DFT results

Task: estimate the SevenNet-0 (machine-learned potential) result for a neutral W-site vacancy in tungsten molybdenum carbide (WMo2C3) [P-6m2] (vs. pure elements, 24 atoms/cell).
Answer: E_form 3.54 eV

Task: estimate the PET-OMAD-S+D3(BJ) (machine-learned potential) result for a sheet of Sn2S3Se [Cm] (1 layer).
Answer: cleavage energy 0.51 J m⁻²

Q: What does PET-OMat-S+D3(BJ) (machine-learned potential) give for a sheet of tungsten molybdenum sulfide (W2MoS6) [Cm] (layer count 1)?
A: The heat of formation is -0.88 eV per atom.

Task: estimate the rev-vdW-DF2 result for a sheet of niobium tungsten sulfide (NbWS4) [Cm] (layer count 1).
Answer: WF 6.06 eV

Task: estimate the PBE+D3(BJ) result for the B2 cesium iodide (110) surface (t_film = 12.7 Å) (remark: doubtful: it includes the strain energy of another functional's geometry).
Answer: surface energy 0.20 J m⁻²

Task: estimate the PET-MAD-S 1.6 (machine-learned potential) result for the (100) face of iridium platinum silicide (IrPtSi2) [Pmn2_1] (t_film = 5.3 Å).
Answer: surface energy 1.96 J m⁻²

Task: estimate the PBE+D3(BJ) result for a neutral W-site vacancy in NbWS3Te [P3m1] (24 atoms per supercell).
Answer: average outward relaxation of the first-neighbor shell around the defect 0.024 Å and max. displacement of host atoms 0.087 Å

Task: estimate the PET-OMat-S (machine-learned potential) result for titanium niobium nitride (Ti3NbN4) [R-3m].
Answer: G_VRH 140.8 GPa, Young's modulus (Voigt–Reuss–Hill average) 360.7 GPa, elastic constant C11 450.3 GPa, elastic constant C12 166.6 GPa, elastic constant C13 202.8 GPa and elastic constant C33 420.3 GPa

Q: What does r2SCAN+rVV10 give for Hf4Se3S5 [Cm] (remark: doubtful: it includes the strain energy of another functional's geometry)?
A: The heat of formation is -1.75 eV per atom.

Task: estimate the GGA-PBE result for neutral antisite Si on the Sn sublattice (site 2 of 2) in GeSi2C2Sn [P3m1] (vs. pure elements, 36 atoms/cell).
Answer: E_form -1.47 eV

Q: What does GGA-PBE give for the (11-20) face of PdNi2 intermetallic [P-3m1] (t_film = 4.0 Å)?
A: The mean distance to the closest neighbouring atom is 2.415 Å, the slab thickness between the outermost nuclei is 2.776 Å and the minimum interatomic distance is 2.271 Å.

Q: What does r2SCAN+D3(BJ) give for indium gallium aluminum oxide (InGaAl2O6) [Cm] (remark: doubtful: it includes the strain energy of another functional's geometry)?
A: The formation energy referenced to the P1 phases of GaAlO3 and InAlO3 is -23.26 meV atom⁻¹.